DFT results

HSE06 on r2SCAN geometries run on zinc monosulfide (F4̄3m, No. 216), (111) intrinsic stacking fault, 3% out-of-plane compression, with work against the resulting constant stress counted in the energy, periodic array with 51 Å spacing (remark: not checked against measurements) finished: calculated band gap of the unfaulted crystal = 3.388 eV